First-principles data

PBEsol on HSE06 geometries gives Fe on Ga's site next to In on Ga's site in beta-Ga2O3 [C2/m] (charge +1, spin 2, on the Ga site with 6 O at a mean 2.00 Å and the Ga site with 6 O at a mean 2.00 Å, about C1 symmetry, nucleus: Fe with 6 O at 1.82 to 2.10 Å, part of the defect and with the most spin) (remark: transition-metal guests' couplings missed their lab check; the ground state is unsure; the orbital term is left out, and may be large) an isotropic ⁵⁷Fe hyperfine coupling constant A_iso of -14.4 MHz and an axial component T of the ⁵⁷Fe hyperfine tensor (A∥ = a_iso + 2T) of 3.61 MHz.

HSE06 predicts that the sulfur-iron pair (S_N–Fe_Ga) in GaN (gallium nitride) (charge 0, spin 2, about Cs symmetry, nucleus: Fe with 3 N at 1.97 to 2.05 Å and 1 S at 2.29 Å, part of the defect and with the most spin) (remark: transition-metal guests' couplings missed their lab check; the orbital term is left out, and may be large) has an isotropic ⁵⁷Fe hyperfine coupling constant A_iso of -9.10 MHz and an axial component T of the ⁵⁷Fe hyperfine tensor (A∥ = a_iso + 2T) of 5.68 MHz.